hexagonal NpN (neptunium mononitride) in No. 186 by LDA -> bulk modulus B_0 149 GPa
Zn2GaBiO6 in R3 by MACE-MPA-0 (machine-learned potential) -> bulk modulus B_0 164 GPa
TaCo in Cmcm by MACE-MPA-0 (machine-learned potential) -> bulk modulus B_0 230 GPa
orthorhombic Pt3Cu3Al2 intermetallic in No. 47 by PBEsol -> bulk modulus B_0 202 GPa